First-principles data

r2SCAN+rVV10//rev-vdW-DF2 gives the dissociation of adsorbed BHF into adsorbed BH and F on Ir(111) (remark: not checked against measurements) a reaction energy (each species adsorbed separately) of 0.39 eV.
optB88-vdW//rev-vdW-DF2 predicts that F atom transfer from adsorbed SiF3 to the Si-terminated C54-TiSi2(111) surface, leaving SiF2* (remark: not checked against measurements) has a reaction energy (each species adsorbed separately) of 0.51 eV.
HSE06-D3(BJ)//r2SCAN+rVV10 gives the reaction O-H* + (O)2Hf(NEtMe)2* → (O)3Hf(NEtMe)* + HNEtMe (later ligand exchange; following O-H* + Hf(NEtMe)4 → O-Hf(NEtMe)3* + HNEtMe and then O-H* + O-Hf(NEtMe)3* → (O)2Hf(NEtMe)2* + HNEtMe; the grafted Hf is bonded to three O of the surface) on hydroxylated monoclinic-phase HfO2 (001), bridging OH site density 7.6 per nm² (1.06 nm² simulation cell) (remark: not checked against measurements; may be largely strain) a reaction energy (to the separated products) of 0.91 eV, a reaction energy (to the adsorbed products, before desorption) of -0.38 eV and a desorption energy of the gaseous product of 1.29 eV.
HSE06-D3(BJ)//r2SCAN+rVV10 predicts that the reaction O-H* + Ru(tmm)(CO)3 → O-Ru(CO)3(tmm·H)* (Ru(tmm)(CO)3 = tricarbonyl(trimethylenemethane)ruthenium) at a full inhibitor layer of acetic acid (bound by AcOH + OH* → C2H3O2* + H2O; 3.4 per nm²), less one molecule per cell, on amorphous WO3 with 4.1 OH/nm² (model of the native oxide on W) (1.46 nm² periodic slab model) (remark: not checked against measurements; one patch of a glass that a learned potential made) has a reaction energy (from the separated reactants to the adsorbed products) of -0.70 eV.
rev-vdW-DF2 gives the dissociation of adsorbed CH2C(O)NC into adsorbed CHC(O)NC and H on Ru(10-15) (remark: not checked against measurements) a reaction energy (each species adsorbed separately) of 0.21 eV.
r2SCAN+rVV10//rev-vdW-DF2 predicts that TiN(100), N/Ti-terminated: NHNH* → 2 NH* (remark: not checked against measurements) has a reaction energy (each species adsorbed separately) of -0.27 eV.
r2SCAN+rVV10 gives the reaction GeH4 → GeH3* + H* (dissociative adsorption) on Mo(110) surface, no adsorbates or surface termination groups (1.12 nm² simulation cell) (remark: not checked against measurements; other bonds change too) a reaction energy (from the separated reactants to the product) of -4.53 eV.
optB88-vdW//rev-vdW-DF2 gives cyclo[CH(O)CHCHCHCH]_ad + O_ad → cyclo[CCHCH(O)CHCH]_ad + OH_ad on the (110) surface of W (remark: not checked against measurements) a reaction energy (each species adsorbed separately) of 1.12 eV.
optB88-vdW//r2SCAN+rVV10 predicts that the reaction [C4H10N]* + MoO2Cl2 → Cl* + [C4H10N]MoO2Cl at a full inhibitor layer of butylamine (bound by BuNH2 + OH* → C4H10N* + H2O; 3.6 per nm²) on OH-terminated amorphous Al2O3 (7.2 OH nm⁻²) (1.11 nm² periodic slab model) (remark: not checked against measurements; one patch of a glass that a learned potential made; the separated products may be too high; the slab has a lower form) has a reaction energy (from the separated reactants to the separated products) of 0.08 eV.
ωB97M-V//r2SCAN+rVV10 predicts that the reaction H* + H* → H2(g) (recombinative desorption) at two neighbouring top atoms (Si-H and Si-H) on hydrogen-covered 4H-SiC(0001) (0.98 nm² simulation cell) (remark: not checked against measurements) has a reaction energy (to the separated products) of 3.65 eV.
optB88-vdW//rev-vdW-DF2 predicts that the reaction between adsorbed Al(N(CH3)2)3 and adsorbed TiCl4 yielding Al(N(CH3)2)3Cl and TiCl3 adsorbates on aluminum-terminated Al3Ti(110) (remark: this method puts whole depositions too far uphill) has a reaction energy (each species adsorbed separately) of 0.46 eV.
RPBE//rev-vdW-DF2 predicts that the reaction Ni(tmeda)Cl* → NiCl* + tmeda* on Ni-terminated δ-Ni2Si(100) (axes b < a < c) (tmeda: tetramethylethylenediamine) (remark: this method puts whole depositions too far uphill) has a reaction energy (each species adsorbed separately) of -0.53 eV.
rev-vdW-DF2//r2SCAN+rVV10 predicts that the etch step (*Si)(*SiH)SiF2 + F(g) → (*SiH)SiF3 + *Si• (F• breaking the Si-Si back bond; once the site has reacted with 1 HF) on Si(110), with one H on each top Si atom (1.25 nm² cell) (remark: not checked against measurements) has a reaction energy (from the separated reactants to the product) of -4.70 eV.
r2SCAN+rVV10//rev-vdW-DF2 predicts that the reaction CH3CO* → CH3C* + O* on Rh(111) precovered with 6.0 CH3C per nm² (1.01 nm² cell) (remark: not checked against measurements; the slab's lower magnetic state isn't used) has a reaction energy (each species adsorbed separately) of -0.04 eV.
rev-vdW-DF2 gives the conversion of Al(N(CH3)2)F2(ad) to Al(N(CH3)2)F(ad) + F(ad) on the mixed Al/Ir termination of IrAl(110) (remark: this method puts whole depositions too far uphill) a reaction energy (each species adsorbed separately) of 0.75 eV.
rev-vdW-DF2 predicts that the dissociation of adsorbed CH3C(CH2)(CH3)NH2 into adsorbed CH3C(CH)(CH3)NH2 and H on Ni(111) (remark: not checked against measurements) has a reaction energy (each species adsorbed separately) of -0.29 eV.
r2SCAN+rVV10//rev-vdW-DF2 predicts that H atom transfer from adsorbed CHC to the Al-terminated θ-CuAl2(001) surface, leaving C2* (remark: not checked against measurements; the surface itself rearranges) has a reaction energy (each species adsorbed separately) of 0.36 eV.
rev-vdW-DF2//r2SCAN+rVV10 predicts that the reaction H* + H* → H2(g) (recombinative desorption) at two bonded surface atoms (Ga-H and As-H) on Al0.5Ga0.5As (110) surface, otherwise clean (1.36 nm² simulation cell) (remark: not checked against measurements; one random arrangement of the alloy) has a reaction energy (to the separated products) of -0.01 eV, a reaction energy (to the adsorbed products, before desorption) of -0.06 eV and a desorption energy of the gaseous product of 0.05 eV.
RPBE//rev-vdW-DF2 gives the reaction CHCHCHCHCHO* → CHCHCHCHCO* + H* on Co(0001) (remark: not checked against measurements) a reaction energy (each species adsorbed separately) of -0.15 eV.
r2SCAN on r2SCAN+rVV10 geometries predicts that the reaction Si-N + HF → Si-F + H-N of one molecule with one Si-N bond in silicon-rich hydrogenated amorphous silicon nitride (SiN:H) with 13% H (modelled as Si52N56H16) (at one 1.79 Å bond picked for a low product, with the attacked Si bonded to 3 N and 1 Si, and the leaving N to 3 Si at angles of 111° and 128° to the bond) (remark: the same calculation in r2SCAN+rVV10 missed its lab check on reaction energies; the glass is a bond-switching model) has a reaction energy (from the free gas and the empty glass, negative if favourable) of -1.75 eV.
r2SCAN+rVV10//rev-vdW-DF2 gives the dissociation of adsorbed CH3CH(CH3)NC(CH3)NC(CH2)CH3 into adsorbed CH3CH(CH3)NC(CH3)NC(CH2)CH2 and H on Cu(111) (remark: not checked against measurements) a reaction energy (each species adsorbed separately) of 0.13 eV.
r2SCAN+rVV10 predicts that the reaction [C3H4F3S]* + MoCl5 → Cl* + [C3H4F3S]MoCl4 at a full inhibitor layer of CF3C2H4SH (bound by CF3C2H4SH + NH2* → C3H4SF3* + NH3; 3.4 per nm²) on amorphous Si3N4, surface groups: 4.3 NH2/nm² + 4.3 NH/nm² (1.16 nm² periodic slab model) (remark: not checked against measurements; its edge-sharing tetrahedra may be unusually reactive; one patch of a glass that a learned potential made; the separated products may be too high; the slab has a lower form) has a reaction energy (from the separated reactants to the separated products) of -0.39 eV.
HSE06-D3(BJ)//r2SCAN+rVV10 predicts that the etch step (*Ge)SiCl3 → *GeCl + SiCl2(g) (SiCl2 leaving; once the site has reacted with 2 HCl) on chlorine-passivated Si0.5Ge0.5(100)-2×1 surface with a single Cl bonded to every dimer atom (Si site with initial bond lengths Si–Cl 2.03, 2.03, 2.04 Å and Si–Ge 2.43 Å, 2.03 and 2.43 Å bonds cleaved, 1.22 nm² cell) (remark: r2SCAN+rVV10 missed its lab check on desorption; includes the strain of a crowded layer; may include the relief of strain in an etched pit; one random arrangement of the alloy) has a reaction energy (to the separated products) of 2.02 eV and a desorption energy of the gaseous product of 0.54 eV.
HSE06-D3(BJ)//r2SCAN+rVV10 gives the reaction SiH3(g) + Cl* → SiH3Cl(g) (abstraction by a radical) at a surface Ge atom on Cl-covered Ge(001)-2×1 (2.56 nm² cell) (remark: not checked against measurements) a reaction energy (from the separated reactants to the separated products) of -1.04 eV, a reaction energy (from the separated reactants to the adsorbed products, before desorption) of -1.41 eV and a desorption energy of the gaseous product of 0.37 eV.
optB88-vdW//r2SCAN+rVV10 predicts that the reaction O-H* + HfCl4 → O-HfCl3* + HCl at a full inhibitor layer of trimethoxy(propyl)silane (bound by Si(nPr)(OMe)3 + H* → SiC5H13O2* + CH4O; 2.8 per nm²) on OH-terminated amorphous SiO2 (4.1 OH nm⁻²) (1.45 nm² periodic slab model) (remark: not checked against measurements; one patch of a glass that a learned potential made; the separated products may be too high; the slab has a lower form) has a reaction energy (from the separated reactants to the separated products) of 0.61 eV.
RPBE//rev-vdW-DF2 gives Al(CH3)2Cl* + TaCl5* -> Al(CH3)2Cl2* + TaCl4* on Al-terminated Al3Ta (110) (remark: this method puts whole depositions too far uphill; the program warned about an electronic state) a reaction energy (each species adsorbed separately) of -0.94 eV.
optB88-vdW//rev-vdW-DF2 gives the dissociation step *Co(C2H5)Cl → *CoCl + *C2H5 on the (110) facet of CoAl terminated by both Al and Co (remark: this method puts whole depositions too far uphill; the program warned about an electronic state) a reaction energy (each species adsorbed separately) of -0.23 eV.
r2SCAN on r2SCAN+rVV10 geometries predicts that the reaction Si-C + HF → Si-F + H-C of one molecule with one Si-C bond in hydrogenated amorphous silicon carbonitride (SiCN:H) with 39% H (modelled as Si36N22C28H54) (at one 1.87 Å bond picked for a low transition state, with the attacked Si bonded to 4 C, and the leaving C to 1 H and 3 Si at angles of 85°, 104° and 123° to the bond) (remark: the same calculation in r2SCAN+rVV10 missed its lab check on reaction energies; the glass is a bond-switching model) has a reaction energy (from the free gas and the empty glass, negative if favourable) of -1.48 eV.
r2SCAN+rVV10//rev-vdW-DF2 gives CH2NH* → CH2N* + H* on Ru/Si-terminated RuSi(110) with the CsCl structure (remark: not checked against measurements) a reaction energy (each species adsorbed separately) of -0.39 eV.
r2SCAN+rVV10//rev-vdW-DF2 gives the surface reaction Al(C2H5)3(ads) + ScCl3(ads) → Al(C2H5)3Cl(ads) + ScCl2(ads) on Al/Sc-terminated Al3Sc(111) (remark: this method puts whole depositions too far uphill) a reaction energy (each species adsorbed separately) of 1.17 eV.